Simulation summary

CsRbNi2Cl6 (space group P-6m2) / LDA (remark: doubtful: it includes the strain energy of another functional's geometry) / E_f -1.37 eV/atom
Al3InGa4O12 (space group P-3m1, trigonal) / MACE-MPA-0 (machine-learned potential) / E_f -2.27 eV/atom
Hf3Ge3N4O6 (space group Amm2, orthorhombic) / LDA (remark: doubtful: it includes the strain energy of another functional's geometry) / E_f -2.04 eV/atom
Ta2O5 (tantalum pentoxide) (space group Pbam, orthorhombic) / LDA (remark: doubtful: it includes the strain energy of another functional's geometry) / E_f -3.04 eV/atom; vs experiment: Ta2O5 (β): formation enthalpy = -489 kcal/mol (powder, 298.15 K, combustion bomb calorimetry)
Cd2Zn8Te5SSe4 (space group Pm, monoclinic) / LDA / E_f -0.49 eV/atom
InSbTe3 (space group C2/m, monoclinic) / SevenNet-0 (machine-learned potential) (remark: doubtful: it includes the strain energy of another functional's geometry) / E_f -0.23 eV/atom
Ti3CN2 (space group Immm, orthorhombic) / optB88-vdW (remark: doubtful: it includes the strain energy of another functional's geometry) / E_f -1.67 eV/atom
Ti3SiO8 (space group Immm, orthorhombic) / LDA (remark: doubtful: it includes the strain energy of another functional's geometry) / E_f -3.26 eV/atom
Cs2LiGaH6 (space group P-3m1, trigonal) / PBE / E_f -0.17 eV/atom
Na2Cd3Se2S2 (space group Cmm2, orthorhombic) / PBEsol / E_f -0.69 eV/atom
VTaC2 (space group P-6, hexagonal) / PET-OMat-S (machine-learned potential) / E_f -0.06 eV/atom
Mg2AlNbO6 (space group R3, rhombohedral) / revPBE (remark: doubtful: it includes the strain energy of another functional's geometry) / E_f -2.63 eV/atom
La2ScS3 (space group Immm) / SevenNet-l3i5 (machine-learned potential) / E_f -2.03 eV/atom
millerite (nickel(II) sulfide) (space group R3m, rhombohedral) / MACE-MPA-0 (machine-learned potential) / E_f -0.36 eV/atom; vs experiment: formation enthalpy = -82 kJ/mol, or -0.425 eV/atom (millerite, 298.15 K)
Ag3In (space group P-3m1, trigonal) / r2SCAN / E_f 0.03 eV/atom
CaSnO3 (calcium stannate) (space group R-3, rhombohedral) / PBE / E_f -2.27 eV/atom
Zr4PtPd3Si3Ge (space group Pm) / PET-OMat-S (machine-learned potential) / E_f -1.01 eV/atom
MgZnO2 (space group P3m1) / revPBE (remark: doubtful: it includes the strain energy of another functional's geometry) / E_f -1.90 eV/atom
CoNi2Si6 (space group I4/mmm, tetragonal) / PBEsol / E_f -0.53 eV/atom
Y2ZnSe4 spinel / PBEsol / E_f -1.50 eV/atom
TiZr3S8 (space group R-3m, rhombohedral) / optB86b-vdW / E_f -1.65 eV/atom
AuCu3Sn4 (space group Cmce, orthorhombic) / LAK (remark: doubtful: it includes the strain energy of another functional's geometry) / E_f 0.12 eV/atom
Bi2Sb2SeSTe4 (space group Cm, monoclinic) / MACE-MPA-0 (machine-learned potential) / E_f -0.25 eV/atom
Ga3Al2PSbAs3 (space group Cm, monoclinic) / PBE / E_f -0.34 eV/atom